{"formula": "K2NaI3", "sg": "Immm", "xc": "vdW-DF", "bulk modulus B [GPa]": 16}
{"formula": "D022 TaPt3", "sg": "I4/mmm", "xc": "HSE", "bulk modulus B [GPa]": 293}